DFT results

With rev-vdW-DF2, we obtain for an antiparallel bilayer of CdI$_{2}$-type PbCl$_{2}$ sliding from AbC AcB to AbC BaC stacking (sites labeled bottom to top, uppercase for anions and lowercase for cations) (remark: the same calculation in r2SCAN+rVV10 missed its lab check) a Frenkel–Kontorova soliton width for a shear wall of 1.96 nm.

Calculations on an antiparallel bilayer of Sb2Te3 sliding from AbCaB CbAcB to AbCaB AcBaC stacking (sites labeled bottom to top, uppercase for anions and lowercase for cations) with r2SCAN+rVV10 (remark: this method missed its lab check) yield a Frenkel–Kontorova soliton width for a shear wall of 3.64 nm.

With optB86b-vdW, we obtain for a bilayer of ZrSSe (S-Zr-Se from the bottom) on ZrSSe (Se-Zr-S from the bottom) sliding from AcB CaB to AcB AbC stacking (sites lettered from the bottom, anions in capitals) (remark: the same calculation in r2SCAN+rVV10 missed its lab check; sensitive to the choice of valence shells) a Frenkel–Kontorova soliton width for a shear wall of 4.54 nm.

Calculations on parallel bilayer GaS sliding from the AbbA BccB to the AbbA CaaC configuration (under -4% biaxial strain, stacking listed bottom to top, anions in uppercase) with r2SCAN+rVV10 (remark: this method missed its lab check) yield a Frenkel–Kontorova soliton width for a shear wall of 5.21 nm.

With optB86b-vdW, we obtain for a bilayer of HfSSe (S-Hf-Se from the bottom) on HfSSe (Se-Hf-S from the bottom) sliding from AcB CaB to AcB AbC stacking (sites lettered from the bottom, anions in capitals) (remark: the same calculation in r2SCAN+rVV10 missed its lab check; sensitive to the choice of valence shells) a Frenkel–Kontorova soliton width for a shear wall of 4.64 nm.